[r²SCAN+U (U by linear response)] tetragonal Cu9Ta10F60 in I4/m, element: Cu: energy gap at the r²SCAN+U level with its own on-site U and no intersite V = 0.88 eV